First-principles data

Q: What does transition-state theory on ωB97M-V//r2SCAN+rVV10 give for the reaction OH* + PhPO3H2 → C6H6O3P* + H2O (PhPO3H2 = phenylphosphonic acid) on methylated amorphous SiO2 (a model of SiOCH), with 2.8 Si-CH3 and 1.4 OH per nm² (1.45 nm² cell, gas at 10 Pa) (remark: r2SCAN+rVV10 missed its lab check on sticking probabilities; a higher saddle may lie on the way; one patch of a glass that a learned potential made; the slab may have a lower form)?
A: The Arrhenius activation energy of the reaction from the adsorbed state at 250 °C is 0.99 eV, the log10 of the first-order rate constant for reaction of the adsorbed species, in s⁻¹, at 250 °C is 2.8, the log10 of the reverse rate constant in s⁻¹ at 250 °C is 7.3 and the log10 of the reactive sticking coefficient at 250 °C is -3.2.

Q: What does r2SCAN+rVV10 give for methoxo(methyl)bis(methylcyclopentadienyl)hafnium adsorbed on chlorinated m-HfO2(-111) (2.3 terminal Cl/nm², 6.9 bridging Cl/nm²) (1.31 nm² cell) (remark: includes the strain of a crowded layer)?
A: The d(H_ads–Cl_surf), shortest is 2.79 Å and the net molecular charge in the adsorbed state (Bader partitioning) is 0.01 e.